Simulation summary

We ran r²SCAN+rVV10 on Si-doped wurtzite AlN with Si on 12.5% of cation sites and charge-compensating vacancies on 4.17% of cation sites (zero stress, one Al₄₀Si₆N₄₈ special quasirandom structure (SQS), single-domain) (remark: not checked against measurements) and found that its elastic constant C11 is 389 GPa, its elastic constant C12 is 132 GPa, its elastic constant C13 is 101 GPa, its elastic constant C33 is 363 GPa and its elastic constant C44 is 117 GPa.
We ran rev-vdW-DF2//r²SCAN+rVV10 on the etch step (*O)3Si(CH3) + HF(g) + NH3(g) → (*O)2SiF(CH3) + *OH + NH3(g) (HF breaking the Si-O back bond, with NH3 as the proton's relay) on non-crystalline SiO₂ carrying 4.1 Si-CH₃ moieties per nm² (reacting Si initially has nearest neighbors O at 1.61, 1.64 and 1.66 Å and C at 1.84 Å and loses its bond to the one at 1.66 Å, 1.45 nm² cell) (remark: r2SCAN+rVV10 missed its lab check on barriers; a better way to the gas may need less; may include the release of crowding strain; one patch of a glass that a learned potential made; one site of one small amorphous model) and found that its overall barrier (largest rise from any state to a later one, desorption included) is 0.75 eV.
We ran r2SCAN meta-GGA on an In atom (bonded to 5 O; 2.15 Å from the defect) at an O vacancy holding one H (charge -1; as H on metal; the missing O was bonded to 1 In, 1 Ga and 1 Zn; nearest metals In at 2.2 Å, In at 2.6 Å, Ga at 3.3 Å, Zn at 3.6 Å and Ga at 3.8 Å) in amorphous In-Ga-Zn oxide (In:Ga:Zn = 2:1:1) (remark: not checked against measurements; a learned potential made the glass; it may ionize in a larger cell; metals trap two of the electrons, and in HSE06 such forms are almost never as stable as charge +1; includes a lasting rearrangement of the glass; without the cell's charged background, about 0.2 eV higher per unit of positive charge; with the core hole its sign may differ) and found that its initial-state In 1s binding-energy shift (relative to its element's mean in the defect-free film) is 0.45 eV and its initial-state In 1s binding-energy shift (relative to the same atom without the defect) is 0.81 eV.
We ran LAK on a Ti vacancy in a stack of amorphous HfO2 between TiN(001) electrodes with 5.2 more O per nm² (in the electrode's outer plane at interface 1, at a site bonded to 5 N + 1 O, 8.6×10¹³ per cm²) (remark: one site in one model; includes another atom's leaving its site; only its sign was checked against measurements) and found that its shift of the electron barrier (positive if the effective work function rises) is -0.01 eV.
We ran r²SCAN+rVV10 on wurtzite-type GaN with magnesium substituted on 4.17% and hafnium on 4.17% of the cation sites (zero external stress, random alloy modelled by one Ga₄₄Mg₂Hf₂N₄₈ SQS) and found that its volume per cation site is 23.01 Å³, its c/a ratio is 1.621 and its mean internal parameter u is 0.3779.
We ran ωB97M-V/SMD//B3LYP-D4 on the aqueous cleavage of the Si-H bond of Si(NH2)3-H (a cluster model of hydrogen-rich nitride or polysilazane) by OH⁻ (3 further explicit waters, etchant at 1 mol/L, associative path) (remark: this method missed its lab check) and found that its Gibbs energy barrier at 25 °C (largest rise from the reactants or any minimum reached first) is 63.8 kJ/mol, its log10 of the Eyring rate per bond in s⁻¹ (25 °C, 1 mol/L of etchant) is 1.6 and its log10 of the second-order Eyring rate constant per bond in L mol⁻¹ s⁻¹ (25 °C, dilute limit) is 1.6.
When the reaction Al(N(CH3)2)3I* → Al(N(CH3)2)2I* + N(CH3)2* on Al-terminated Al3Ti(110) is calculated with rev-vdW-DF2, the Al-N distance in the transition state (breaking bond) is 2.88 Å, the magnitude of the transition state's imaginary frequency (rigid slab) is 58 cm-1, the net Bader charge on the adsorbate in the transition state is -1.64 e and the zero-point correction to the forward barrier is -0.07 eV.
When wurtzite-type GaN containing O at 6.25% of anion sites and charge-balancing cation vacancies at 2.08% of cation sites (σ = 0, Ga₄₇N₄₅O₃ supercell) is calculated with DFT (PBEsol) (remark: not checked against measurements), the lattice constant a is 3.184 Å and the lattice constant c is 5.179 Å.
We ran r²SCAN+rVV10 on Mo self-diffusion along the metastable form of the coincidence interface of Mo(110) with two sheets of graphene (matched at 16:22 surface cells, rotated by 6.2°, graphene strained by -0.1% and -2.6%) (remark: the same calculation in r2SCAN missed its lab check; an idealized interface; the saddle lies below the minimum in this method, so it's no true barrier; the clean interface may be only metastable) and found that its activation energy in the easiest direction minus the bulk's is -2.25 eV.
We ran rev-vdW-DF2 on SiHCl₃ on Ni(111) (remark: some starts fell apart, so it may be short-lived) and found that its zero-point energy change on adsorption is 0.01 eV, its net Bader charge on the adsorbate is -0.03 e, its work function change on adsorption (one adsorbate per 0.85 nm²) is -0.74 eV and its highest harmonic wavenumber of the adsorbate is 2231 cm-1.
We ran r2SCAN meta-GGA on H at a vacancy trap on the W sublattice of hexagonal tungsten carbide (WC) in P-6m2, No. 187 (H coordinated by 1 C) (remark: not checked against measurements) and found that its binding energy of interstitial H to the vacancy (positive if they attract, without zero-point energy) is 0.89 eV and its binding energy of interstitial H to the vacancy (positive if they attract, with zero-point energy) is 0.92 eV.
We ran r²SCAN+rVV10//rev-vdW-DF2 on SiCH₃ on Si-terminated tetragonal MoSi₂(112) with 14.5 preadsorbed O atoms per nm² (lateral cell area: 1.24 nm²) (remark: the same calculation in rev-vdW-DF2 missed its lab check on clean surfaces; the surface itself rearranges; the layer rearranges into a higher form than its reference, and a lower one may exist; the layer has a lower arrangement that the search missed; may include a further rebuilding of the surface) and found that its formation energy (against CH4(g), SiH4(g) and H2(g)) is 1.05 eV and its change in adsorption energy from the clean surface (positive if weaker) is 1.24 eV.
When an added C atom (bonded to 1 C at 1.47 Å and 3 Si at 1.70 to 2.06 Å; 6.5 Å into the 4H-SiC from the interface) at interstitial C (charge -2; 6.5 Å into the 4H-SiC from the interface) in a stack of SiO2 on 4H-SiC(11-20) is calculated with PBEsol ΔSCF on HSE06 geometries (remark: atoms' shifts narrowly missed their lab check; one small model of the interface), the core-level C 1s binding-energy shift (relative to the mean line inside the 4H-SiC without the defect) is -2.38 eV, the initial-state part of the C 1s shift (relative to the mean line inside the 4H-SiC without the defect) is -2.07 eV and the final-state (screening) part of the C 1s shift (relative to the mean line inside the 4H-SiC without the defect) is -0.31 eV.
When MoNBr2 adsorbed on Mo/N-terminated β-Mo2N(001) is calculated with rev-vdW-DF2 (remark: some starts fell apart, so it may be short-lived), the net Bader charge on the adsorbate is -0.89 e, the work function change on adsorption (one adsorbate per 1.08 nm²) is 0.26 eV and the highest harmonic wavenumber of the adsorbate is 874 cm-1.
When a Ga atom (neighbours O at 1.82, 1.82, 1.85 and 1.91 Å; nearest metal In at 2.99 Å; 2.52 Å from the defect) at interstitial H (charge +1; as a hydroxyl; nearest metals Zn at 2.4 Å, Ga at 2.5 Å, Ga at 2.5 Å, In at 2.6 Å and In at 3.0 Å) in InGaZnO₄ in a low-density amorphous state at 5.53 g/cm³ is calculated with LAK on r²SCAN geometries (remark: such values missed their lab check; a learned potential made the glass; the sign means little, as η is near 1), the quadrupole coupling C_Q of ⁷¹Ga is 19.5 MHz and the field-gradient asymmetry η is 0.89.
When the reaction 2 Ru(C6H6)(chd)(g) + 3 SiH4(g) → Ru2Si3(s) + 2 C6H6(g) + 6 C2H2(g) + 8 H2(g) (chd: 1,3-cyclohexadiene) is calculated with r²SCAN+rVV10//rev-vdW-DF2 (remark: this method missed its lab check, putting depositions too far uphill), the electronic reaction energy is 9.47 eV, the reaction free energy with each gas at 1 bar (200 °C) is 0.85 eV, the reaction free energy with each gas at 1 bar (300 °C) is -0.70 eV and the reaction free energy with each gas at 1 bar (400 °C) is -2.28 eV.